{"compound": "freestanding (011)-oriented HfO2 thin film 8 cation layers thick, cut from the ferroelectric orthorhombic Pca2_1 phase", "system": "polar c axis, 3 NH substituting for O per face in a 37 Å² surface cell", "method": "HSE06 on r²SCAN+rVV10 geometries", "remark": "not checked against measurements; includes the effect of the field from its faces' net charge; the bare film is only metastable; it may have no barrier to the lower form; only metastable", "energy change from the bare film (per O replaced by NH, taking up NH3 and giving off H2O, negative if favorable) [eV]": 0.900}
{"compound": "freestanding (010)-oriented Hf0.5Zr0.5O2 thin film 6 cation layers thick, cut from the ferroelectric orthorhombic Pca2_1 phase", "system": "c as the polar axis, Hf layers alternating with Zr layers, each surface carrying 1 adsorbed NH3 per 27 Å²", "method": "one-shot HSE06 on r²SCAN+rVV10 orbitals and geometries", "remark": "not checked against measurements; the bare film is only metastable", "energy change from the bare film (per NH3 taken up, negative if favorable) [eV]": -1.367}
{"compound": "substrate-free ZrO2 film 6 cation layers thick, cut parallel to the (100) plane of the antipolar Pbca crystal", "system": "top and bottom surfaces each with 1 O swapped for as many NH per 27 Å², Miller indices of the 10.1 × 5.3 × 5.1 Å cell", "method": "LDA on r²SCAN+rVV10 geometries", "remark": "not checked against measurements; the bare film is only metastable", "energy change from the bare film (per O replaced by NH, taking up NH3 and giving off H2O, negative if favorable) [eV]": 1.468}